Simulation summary

- aminated m-HfO2(001) with 3.8 bridging NH2/nm² and 3.8 bridging OH/nm², RuO4 adsorbed, 1.06 nm² cell: rev-vdW-DF2//r2SCAN+rVV10 (remark: not checked against measurements; includes a rearrangement of the surface; the slab has a lower form) molecular adsorption energy, E(surface + molecule) − E(surface) − E(molecule) -0.67 eV
- Ru(0001) (clean surface), reaction HfCp(NMe2)3 → Hf(C5H5)(NMe2)2* + NMe2* (HfCp(NMe2)3 = (cyclopentadienyl)tris(dimethylamido)hafnium) at a full inhibitor layer of butyltrihydroxysilane (bound by Si(nBu)(OH)3 → SiC4H11O3* + ½ H2; 5.1 per nm²), less one molecule per cell,, 1.57 nm² cell, gas at 10 Pa: transition-state theory on r2SCAN+rVV10 (remark: not checked against measurements; from a constrained structure, not a true saddle; the reference layer relaxed to a lower form; with estimated vibrations) log10 of the attempt frequency for reaction from the adsorbed state in s⁻¹ at 250 °C 8.4, log10 of the surface reaction rate constant relative to the adsorbed state, k in s⁻¹, T = 250 °C -36.3
- bare TiN(100) slab, reaction [C2H5S2]* + Ru(EtCp)2 → EtCp* + [C2H5S2]Ru(EtCp)* (Ru(EtCp)2 = bis(ethylcyclopentadienyl)ruthenium) at a full inhibitor layer of 1,2-ethanedithiol (bound by ethanedithiol → C2H5S2* + ½ H2; 3.4 per nm²), less one molecule per cell,, 1.78 nm² cell, gas at 10 Pa: transition-state theory on optB88-vdW//r2SCAN+rVV10 (remark: not checked against measurements; an unconfirmed saddle; other bonds change too; the product can fall back, so it assumes a further step that takes 1 s; the reference layer relaxed to a lower form; with estimated vibrations) log10 of the net rate per site in s⁻¹ at 150 °C, ignoring competing reactions -13.4, log10 of the net rate per site in s⁻¹ at 250 °C, ignoring competing reactions -12.6, log10 of the net rate per site in s⁻¹ at 350 °C, ignoring competing reactions -12.8
- Cu(111) (clean surface), reaction Ru(EtCp)2 → C14H17Ru* + H* (by C-H scission; Ru(EtCp)2 = bis(ethylcyclopentadienyl)ruthenium) at a full inhibitor layer of octylphosphonic acid (bound by OctPO3H2 → PC8H18O3* + ½ H2; 5.4 per nm²), 1.48 nm² cell, gas at 10 Pa: transition-state theory on rev-vdW-DF2//r2SCAN+rVV10 (remark: not checked against measurements; a surface atom is drawn up, over an unknown barrier; from a constrained structure, not a true saddle; the final products' energy is unknown; the inhibitors move aside, over an unknown barrier; with estimated vibrations) log10 of the net rate per site in s⁻¹ at 150 °C, ignoring competing reactions -76.5, log10 of the net rate per site in s⁻¹ at 250 °C, ignoring competing reactions -62.0, log10 of the net rate per site in s⁻¹ at 350 °C, ignoring competing reactions -52.1
- amorphous SiO2 with 4.1 OH per 100 Å² of surface, bis(1-dimethylamino-2-propoxo)copper adsorbed, 1.45 nm² cell: r2SCAN+rVV10 (remark: not checked against measurements; one patch of a glass that a learned potential made; the slab has a lower form) molecular adsorption energy, E(surface + molecule) − E(surface) − E(molecule) -2.03 eV
- bare W(110), dimethylbis(methylcyclopentadienyl)hafnium adsorbed on a full inhibitor layer of acetylacetone (enol) (bound by Hacac → C5H7O2* + ½ H2; 2.7 per nm²), 1.48 nm² cell, gas at 10 Pa: transition-state theory on optB88-vdW//r2SCAN+rVV10 (remark: not checked against measurements; with estimated vibrations) log10 θ_eq of the intact molecule at 250 °C, neglecting reactions -7.2